Crystal, Space group, System, Method, Remark, Result
monoclinic ZrO2, P21/c, C on O's site next to interstitial F, HSE06, C_O–F_i(+4) can rearrange into a lower defect; C_O–F_i can rearrange into a lower defect; shallow levels aren't counted, highest stable q 4 e
CaIn2F8, C2/m, Zr on In's site, r2SCAN with HSE06 band edges, further charges may be stable, "zero-phonon line for hole capture in charge state 0 5.51 eV; lattice relaxation energy for hole capture by the 0 charge state 2.31 eV; average vibrational quantum for hole capture by a center of charge 0 42 meV; HR factor S, lower limit (h⁺ capture, charge state 0) 54.6; classical nonradiative hole-trapping barrier (defect charge 0 before capture) 1.10 eV; emission peak energy for radiative hole capture in charge state 0 3.19 eV"
AgMgAsO4, I-4, O vacancy, r2SCAN with HSE06 band edges, further charges may be stable, zero-phonon line (ZPL) for electron capture at q = +1 2.53 eV; lattice relaxation energy for electron capture by the +1 charge state 0.57 eV; mean energy of the phonons coupled to electron capture by a center of charge +1 51 meV; lower bound on the Huang–Rhys factor S for electron capture in charge state +1 11.3; classical barrier height Eb for radiationless electron capture at defect charge +1 1.68 eV; luminescence band maximum for radiative capture of an electron by the defect with charge +1 1.96 eV
Sb2S3 (antimony(III) sulfide), C2/m, "(20-1)-oriented surface, outermost layer SbS, subsurface SbS and S, from the bulk band edges", r2SCAN+rVV10, -, ionization potential (IP) 5.08 eV
α-aluminium oxide, -, Ge–Ca defect pair (Ge_{Al}–Ca_{Al}), HSE06, some electrons of Ca_Al–Ge_Al(-4) may be the host's own, spin magnetic moment in the -4 charge state 0 μB
Ba2CaBi2, Cmc2_1, native Ba interstitial, r2SCAN+rVV10 with HSE06 band edges, further charges may be stable, photoluminescence linewidth at 300 K for recombination of a valence-band hole with the defect in charge state +1 0.25 eV
ordered Hf0.5Zr0.5O2, Pc, "Sc–Al defect pair (Sc_{Hf}–Al_{Hf}), compositionally ordered alloy", HSE06, the host may rearrange around Al_Hf–Sc_Hf(0), spin magnetic moment in the 0 charge state 0 μB
EuNi2P4 (111), Fddd, "outermost layer Eu, subsurface 2 P", r2SCAN, -, Δz of surface Eu (positive away from the slab center) -0.28 angstrom